Computed values

Calculations on WVS2Te2 (space group P3m1) (on the lattice of WMoS2Te2) with HSE06 yield a largest spin moment on one atom of 1.412 μB. With GGA-PBEsol, we obtain for FeBiLaScO$_{6}$ (space group R3, rhombohedral) ((0001) plane strained biaxially by +2.4%, remaining dimensions unchanged) a largest spin moment on one atom of 3.926 μB, an energy relative to the unstrained cell of 15.49 meV/atom and a mean in-plane stress, positive in tension of 8.030 GPa. With r²SCAN, we obtain for Cr$_{2}$MnO$_{5}$ (space group Cmcm, orthorhombic) a largest spin moment on one atom of 3.340 μB. With revTPSS, we obtain for ordered MnSn$_{0.5}$Si$_{0.5}$ (space group P$\bar{6}$m2, hexagonal) a largest spin moment on one atom of 2.172 μB. With PBE+U, we obtain for manganous oxide (space group R$\bar{3}$m, rhombohedral) ((0001) biaxial strain, ε = -3%) (remark: doubtful: differences from other cells or methods may come from unequal k-meshes, smearings or other settings) a largest spin moment on one atom of 4.201 μB. Experimentally, unstrained MnO (NaCl type, rhombohedrally distorted, R-3m) has an ordered moment of 4.7 μB (for Mn). With PBE+U, we obtain for K3LuV2O8 (space group P-3m1) a largest spin moment on one atom of 0.000 μB. Calculations on ZnMnSe$_{2}$ (space group C2/m, monoclinic) ((001) biaxial strain, ε = +2%) with PBEsol+U yield a largest spin moment on one atom of 4.485 μB. Calculations on iron(III) oxychloride (space group P2/c, monoclinic) (-1.5% axial strain in the [100] direction) with LDA+U yield a largest spin moment on one atom of 4.009 μB. Calculations on Sn$_{2}$NiAuSr (space group P4/nmm, tetragonal) with GGA-PBE yield a largest spin moment on one atom of 0.000 μB. Calculations on VNiCaO$_{4}$ (space group Pmmn, orthorhombic) with PBE+U yield a largest spin moment on one atom of 1.750 μB. With LDA, we obtain for nickel monotelluride (space group P6$_{3}$/mmc, hexagonal) (using the TiTe cell parameters) a largest spin moment on one atom of 0.000 μB. With LDA, we obtain for TiBrCl (space group F$\bar{4}$3m, cubic) a largest spin moment on one atom of 1.848 μB.